At the DFT-LDA level, monoclinic PtNiGe₂ (platinum nickel germanide) (P2₁/m, #11) shows a density of electronic states g(E) within roughly 0.2 eV on either side of the Fermi level of 0.352 states/eV per atom.
At the GGA-PBE level, a (1 0 0)-oriented surface of tetragonal HfCoNiSi₂ (hafnium cobalt nickel silicide) (I4̄m2, #119) (3.7 Å slab) shows a density of electronic states g(E) within roughly 0.2 eV on either side of the Fermi level of 0.574 states/eV per atom.
At the GGA-PBE level, Ge (Ia-3) shows a density of electronic states g(E) within roughly 0.2 eV on either side of the Fermi level of 0.190 states/eV per atom.
According to GGA-PBEsol, a (1 1 0)-oriented surface of tetragonal TiMoN (titanium molybdenum nitride) (I4₁md, #109) (7.4 Å slab) has a density of electronic states g(E) within roughly 0.2 eV on either side of the Fermi level of 0.826 states/eV per atom.
According to DFT-LDA, monoclinic PdNiSi₂ (palladium nickel silicide) (P2₁/m, #11) has a density of electronic states g(E) within roughly 0.2 eV on either side of the Fermi level of 0.310 states/eV per atom.
According to GGA-PBEsol, a (1 1 0)-oriented surface of orthorhombic TiMoSi₄ (titanium molybdenum silicide) (F222, #22) (8.2 Å slab) has a density of electronic states g(E) within roughly 0.2 eV on either side of the Fermi level of 0.523 states/eV per atom.
According to RPBE, the (0001) dhcp Ag surface (7.0 Å slab) (remark: doubtful) has a density of electronic states g(E) within roughly 0.2 eV on either side of the Fermi level of 0.300 states/eV per atom.
According to rev-vdW-DF2, a (1 1 0)-oriented surface of orthorhombic RuCoNiGe₆ (ruthenium cobalt nickel germanide) (Imm2, #44) (13.1 Å slab) has a density of electronic states g(E) within roughly 0.2 eV on either side of the Fermi level of 0.491 states/eV per atom.
According to revPBE, the (112̄0) hexagonal intermetallic CdZn surface (P6̄m2, #187) (10.2 Å slab) has a density of electronic states g(E) within roughly 0.2 eV on either side of the Fermi level of 0.294 states/eV per atom.
At the RPBE level, the (0 0 1) monoclinic TiGeSi surface (C2/c, #15) (6.5 Å slab) shows a density of electronic states g(E) within roughly 0.2 eV on either side of the Fermi level of 0.978 states/eV per atom.
At the DFT-LDA level, a thin film exposing the (111) face of Co (thickness t ≈ 10 Å) (remark: doubtful: a missing or small moment may come from starting with too little spin, or none) shows a density of electronic states g(E) within roughly 0.2 eV on either side of the Fermi level of 2.508 states/eV per atom.
At the GGA-PBE level, a (1 1 0)-oriented surface of orthorhombic TiNbGe₄ (titanium niobium germanide) (F222, #22) (4.4 Å slab) shows a density of electronic states g(E) within roughly 0.2 eV on either side of the Fermi level of 0.517 states/eV per atom.
At the GGA-PBE level, the (1 1 0) tetragonal NiPtGeSi surface (P4mm, #99) (7.1 Å slab) shows a density of electronic states g(E) within roughly 0.2 eV on either side of the Fermi level of 0.360 states/eV per atom.
According to GGA-PBEsol, the (0 1 0) orthorhombic intermetallic AuCuSn₈ surface (C222, #21) (5.8 Å slab) has a density of electronic states g(E) within roughly 0.2 eV on either side of the Fermi level of 0.446 states/eV per atom.
At the PBE+D3(BJ) level, rhombohedral Ga₂TeSe (R3̄m, #166) shows a density of electronic states g(E) within roughly 0.2 eV on either side of the Fermi level of 0.397 states/eV per atom and an average electron speed at the Fermi level of 9.639 10⁵ m/s.
According to GGA-PBE, WMo2 (P-3m1) has a density of electronic states g(E) within roughly 0.2 eV on either side of the Fermi level of 0.558 states/eV per atom and an average electron speed at the Fermi level of 7.548 10⁵ m/s.
At the GGA-PBEsol level, Heusler AlRu₂Nb shows a density of electronic states g(E) within roughly 0.2 eV on either side of the Fermi level of 0.083 states/eV per atom.
At the DFT-LDA level, the (1 0 0) orthorhombic NiSi surface (Pnma, #62) (10.4 Å slab) shows a density of electronic states g(E) within roughly 0.2 eV on either side of the Fermi level of 0.400 states/eV per atom.
According to GGA-PBEsol, the (0 0 1) C54 TiGe₂ surface (Fddd, #70) (4.4 Å slab) has a density of electronic states g(E) within roughly 0.2 eV on either side of the Fermi level of 0.755 states/eV per atom.
At the DFT-LDA level, the (1 1 0) tetragonal intermetallic TiRuNiAl surface (P4mm, #99) (10.7 Å slab) shows a density of electronic states g(E) within roughly 0.2 eV on either side of the Fermi level of 0.445 states/eV per atom.
At the GGA-PBEsol level, a (112̄0)-oriented surface of hexagonal TaPbSe₂ (tantalum lead selenide) (P6̄m2, #187) (6.8 Å slab) (remark: doubtful) shows a density of electronic states g(E) within roughly 0.2 eV on either side of the Fermi level of 0.308 states/eV per atom.
At the GGA-PBE level, Co2ZrSi2 (I4/mmm) shows a density of electronic states g(E) within roughly 0.2 eV on either side of the Fermi level of 0.549 states/eV per atom.
At the revPBE level, a (1 0 1)-oriented surface of tetragonal FeO (iron oxide) (P4₂/mmc, #131) (4.8 Å slab) (remark: not the ground state) shows a density of electronic states g(E) within roughly 0.2 eV on either side of the Fermi level of 0.544 states/eV per atom, a spin polarisation near the Fermi level of -79.53 % and a largest local spin magnetic moment μ_spin of 3.070 μ_B.
According to PBEsol+D3(BJ), a (1 1 0)-oriented surface of β-brass (ZnCu) (Pm3̄m, #221) (18.8 Å slab) has a density of electronic states g(E) within roughly 0.2 eV on either side of the Fermi level of 0.272 states/eV per atom.
According to DFT-LDA, a (111) film of LiZn (about 11 Å thick, with Cd for the outermost Li) has a density of electronic states g(E) within roughly 0.2 eV on either side of the Fermi level of 0.374 states/eV per atom.
At the r²SCAN level, the (100) surface of FeB-type TiSi (Pnma) (13.1 Å film) shows a density of electronic states g(E) within roughly 0.2 eV on either side of the Fermi level of 0.474 states/eV per atom.
At the GGA-PBEsol level, the (1 1 0) tetragonal intermetallic CrCo surface (P4/mmm, #123) (5.2 Å slab) (remark: doubtful) shows a density of electronic states g(E) within roughly 0.2 eV on either side of the Fermi level of 1.664 states/eV per atom.
According to GGA-PBEsol, the (1 1 0) B1 ScP surface (9.3 Å slab) has a density of electronic states g(E) within roughly 0.2 eV on either side of the Fermi level of 0.334 states/eV per atom.
According to r²SCAN, a (1 0 0)-oriented surface of tetragonal YNi₂Si₂ (yttrium nickel silicide) (I4/mmm, #139) (5.9 Å slab) has a density of electronic states g(E) within roughly 0.2 eV on either side of the Fermi level of 0.558 states/eV per atom.
At the GGA-PBEsol level, monoclinic Pt₂GeSi (P2₁/m, #11) shows a density of electronic states g(E) within roughly 0.2 eV on either side of the Fermi level of 0.247 states/eV per atom.
According to GGA-PBE, a thin film exposing the (110) face of intermetallic NiZn (about 8 Å thick, with platinum in place of the outermost zinc) (remark: doubtful) has a density of electronic states g(E) within roughly 0.2 eV on either side of the Fermi level of 1.185 states/eV per atom and a spin polarisation near the Fermi level of -31.11 %.
According to GGA-PBEsol, the (110) surface of NiAgCu2 (P4mm) (7.6 Å film) has a density of electronic states g(E) within roughly 0.2 eV on either side of the Fermi level of 0.646 states/eV per atom.